First-principles data

| Compound | Case | Theory | Remark | Reaction energy for dissociation at 0 K [eV] |
|---|---|---|---|---|
| gas-phase dissociation Si(OMe)3(StBu)⁺ → Si(OMe)3 + StBu⁺ (rearranged) | - | ωB97M-V//ωB97X-D3(BJ) | not checked against measurements | 2.19 |
| gas-phase dissociation TiEt⁺ (rearranged) → Ti⁺ + C2H5 | - | ωB97M-V//ωB97X-D3(BJ) | not checked against measurements; unsure, as CCSD(T) disagrees | 2.55 |
| gas-phase dissociation of the weakly bound complex CH2FBr⁻ into CH2Br and F⁻ | - | ωB97M-V//ωB97X-D3(BJ) | not checked against measurements | 2.00 |
| gas-phase O-loss channel [TaO2(OH)]⁺ → [TaO(OH)]⁺ + O | - | ωB97M-V//ωB97X-D3(BJ) | not checked against measurements | 4.25 |
| gas-phase dissociation NHSiMe3⁺ (rearranged) → SiMe3 + NH⁺ | parent molecule: trimethylsilylaminyl radical | ωB97M-V//ωB97X-D3(BJ) | not checked against measurements; a ground state's spin is unsure | 11.86 |
| gas-phase dissociation AlF3(CO)⁺ (in loosely held pieces) → AlF3⁺ + CO | - | ωB97M-V//ωB97X-D3(BJ) | not checked against measurements; unsure, as CCSD(T) disagrees; DFT may falsely share the charge between the ion's pieces | 1.88 |
| gas-phase dissociation n-C3F7I⁺ → CF2ICF2⁺ + CF3 | parent molecule: heptafluoro-1-iodopropane | ωB97M-V//ωB97X-D3(BJ) | not checked against measurements | 2.34 |
| gas-phase dissociation Ru(EtCp)Et(CO)2⁻ → Ru(EtCp)(CO)2 + C2H5⁻ | - | ωB97M-V//ωB97X-D3(BJ) | not checked against measurements | 2.55 |
| gas-phase dissociation Hf(NH2)(NMe2)3⁻ → Hf(NH2)(NMe2)2 + NMe2⁻ | - | ωB97M-V//ωB97X-D3(BJ) | not checked against measurements; the ion is at best metastable | 2.87 |
| SiH3⁺ formation by elimination of neutral Zn(SiH3) from gas-phase Zn(SiH3)2⁺ | - | ωB97M-V//ωB97X-D3(BJ) | not checked against measurements | 2.54 |
| gas-phase dissociation SiMeI3⁻ → SiMeI2 + I⁻ | - | ωB97M-V//ωB97X-D3(BJ) | not checked against measurements | 1.42 |
| gas-phase reaction PbF4⁻ → PbF3⁻ + F | - | ωB97M-V//ωB97X-D3(BJ) | not checked against measurements | 2.06 |
| gas-phase dissociation Ru(allyl)Cl(CO)3⁻ (rearranged) → RuCl(CO)3 + allyl⁻ | - | ωB97M-V//ωB97X-D3(BJ) | not checked against measurements | 3.12 |
| gas-phase dissociation of the weakly bound complex CH2ClI⁻ into CH2I and Cl⁻ | - | ωB97M-V//ωB97X-D3(BJ) | not checked against measurements | 0.98 |
| the gas-phase dissociation GaCl2(StBu)⁺ → GaCl(StBu)⁺ + Cl | - | ωB97M-V//ωB97X-D3(BJ) | not checked against measurements | 2.15 |
| gas-phase dissociation GeH(OMe)⁺ → Ge(OMe) + H⁺ | - | ωB97M-V//ωB97X-D3(BJ) | not checked against measurements | 7.58 |
| gas-phase dissociation TiCp(NH2)3⁻ → Ti(NH2)3 + Cp⁻ | - | ωB97M-V//ωB97X-D3(BJ) | not checked against measurements | 1.82 |
| dissociation of gaseous ReOF⁺ into ReO and F⁺ | - | ωB97M-V//ωB97X-D3(BJ) | not checked against measurements; a ground state's spin is unsure; lacks the spin-orbit correction | 14.16 |
| gas-phase dissociation CH2tBu⁻ → tBu + CH2⁻ | parent molecule: neopentyl radical | ωB97M-V//ωB97X-D3(BJ) | not checked against measurements | 3.49 |
| gas-phase dissociation Ta(O)Me⁻ → TaMe + O⁻ | - | ωB97M-V//ωB97X-D3(BJ) | not checked against measurements | 7.59 |
| gas-phase dissociation GaMe(SH)⁻ → Ga(SH)⁻ + CH3 | - | ωB97M-V//ωB97X-D3(BJ) | not checked against measurements | 2.57 |
| the gas-phase dissociation SiH2Br2⁺ → SiH2Br + Br⁺ | - | ωB97M-V//ωB97X-D3(BJ) | not checked against measurements | 5.32 |
| gas-phase dissociation Ni(NMe2)2⁺ → Ni(NMe2)⁺ + NMe2 | - | ωB97M-V//ωB97X-D3(BJ) | not checked against measurements; a ground state's spin is unsure; spin-contaminated | 2.74 |
| the gas-phase dissociation IrCp(NCMe)⁻ → IrCp⁻ + MeCN | NCMe: acetonitrile | ωB97M-V//ωB97X-D3(BJ) | not checked against measurements | 1.29 |
| the gas-phase dissociation RhH(PF3)4⁺ → Rh(PF3)4 + H⁺ | - | ωB97M-V//ωB97X-D3(BJ) | not checked against measurements | 8.41 |
| gas-phase dissociation ReO3(OMe)⁻ → ReO2(OMe) + O⁻ | - | ωB97M-V//ωB97X-D3(BJ) | not checked against measurements | 5.71 |
| gas-phase dissociation ZnMe(SMe)⁺ → Zn(SMe)⁺ + CH3 | - | ωB97M-V//ωB97X-D3(BJ) | not checked against measurements | 2.35 |
| gas-phase dissociation Se(OH)(OEt)⁻ → Se(OEt)⁻ + OH | - | ωB97M-V//ωB97X-D3(BJ) | not checked against measurements | 1.73 |
| gas-phase Br-loss channel [CrOBr]⁺ → [CrO]⁺ + Br | - | ωB97M-V//ωB97X-D3(BJ) | not checked against measurements; a ground state's spin is unsure | 2.47 |
| gas-phase dissociation Ta(O)H(OiPr)2⁻ → Ta(O)H(OiPr) + OiPr⁻ | - | ωB97M-V//ωB97X-D3(BJ) | not checked against measurements; the ion is at best metastable; a dipole-bound anion wouldn't show in this basis | 3.68 |
| the gas-phase dissociation Ge(GeH3)Cl3⁺ → Ge(GeH3)Cl2⁺ + Cl | - | ωB97M-V//ωB97X-D3(BJ) | not checked against measurements | 1.49 |
| the gas-phase dissociation InH3(NMe3)⁺ (in loosely held pieces) → InH3 + NMe3⁺ | - | ωB97M-V//ωB97X-D3(BJ) | not checked against measurements | 0.06 |